Ba₃MgTc₂O₉ (P3̄m1, No. 164)
functional: DFT-r2SCAN
field gradient Vzz (Mg): -0.17 ×10²¹ V/m²
field gradient's asymmetry (Mg): 0.38
quadrupole coupling size (Mg): 0.819 MHz
highest NQR line (Mg): 0.239 MHz
field gradient Vzz (Tc): 4.63 ×10²¹ V/m²
field gradient's asymmetry (Tc): 0.12